First-principles data

With optB88-vdW//rev-vdW-DF2, we obtain for the reaction Rh(CH2CHCH2)(CO)2(g) + 1/2 NH3(g) → Rh(s) + 5/6 CH3CHCH2(g) + 1/2 HCN(g) + 2 CO(g) + 1/2 H2(g) (remark: this method missed its lab check, putting depositions too far uphill) a ΔE_rxn (electronic) of 1.70 eV, a Gibbs free energy of reaction at 200 °C and 1 bar partial pressure of each gas of -0.07 eV, a Gibbs free energy of reaction at 300 °C and 1 bar partial pressure of each gas of -0.40 eV and a Gibbs free energy of reaction at 400 °C and 1 bar partial pressure of each gas of -0.72 eV.